Task: estimate the DFT-r2SCAN result for AgCuAl (space group C2/m) (+1.5% biaxial strain in the (001) plane).
Answer: lattice constant a 9.211 Å, lattice constant b 2.902 Å, lattice constant c 7.046 Å, density 7.518 g/cm³, mean distance to the nearest neighbour 2.619 Å and shortest distance from Al to its first shell of neighbours 2.582 Å

Task: estimate the DFT-PBEsol result for orthorhombic NbO$_4$W (space group Cmmm) (biaxially strained by +1.5% in the (001) plane).
Answer: lattice constant a 7.082 Å, lattice constant b 7.143 Å, lattice constant c 2.733 Å, density 8.186 g/cm³, mean distance to the nearest neighbour 2.008 Å and shortest distance from O to its first shell of neighbours 1.970 Å